amorphous indium-gallium oxide (1:5 In:Ga), Ga atom (neighbours O at 1.78, 1.85 and 1.95 Å; H at 1.53 Å; nearest metal Ga at 3.17 Å; 1.53 Å from the defect) at an O vacancy holding two H (charge 0; as two H on metals; the missing O was bonded to 1 In and 2 Ga; nearest metals Ga at 1.6 Å, Ga at 2.1 Å, In at 2.4 Å, Ga at 3.2 Å and Ga at 3.6 Å) | r2SCAN (remark: such values missed their lab check; a learned potential made the glass; the sign means little, as η is near 1) | ⁷¹Ga quadrupolar coupling constant C_Q -27.5 MHz | quadrupole asymmetry parameter η 0.94
amorphous gallium-zinc oxide (5:1 Ga:Zn), Ga atom (bonded to 4 O at 1.85 to 1.92 Å), quenched, defect-free, sample ID 8 | r2SCAN (remark: such values missed their lab check; a learned potential made the glass) | ⁷¹Ga quadrupolar coupling constant C_Q 9.8 MHz | quadrupole asymmetry parameter η 0.61